Simulation summary

compound & system & method & remark & initial-state Bader charge of Hf (no core hole) [e] & QTAIM charge of Hf in the presence of the core hole, including the hole's charge [e] & Bader electrons gained by the adsorbate upon core-hole creation (overestimates the charge transfer) \\
\hline
($\bar{1}$11)-oriented monoclinic HfO$_2$ after surface hydroxylation (2.3 × 10¹⁴ terminal and 2.3 × 10¹⁴ bridging OH groups/cm²) & Hf atom (in Br3Hf; bonded to 3 Br, and to 3 O of the surface) of the adsorbed product of the step O-H* + HfBr4 → O-HfBr3* + HBr, adsorption density 0.76 nm⁻² & r²SCAN on r²SCAN+rVV10 geometries & the product may have lower forms & 2.43 & 2.44 & 0.46 \\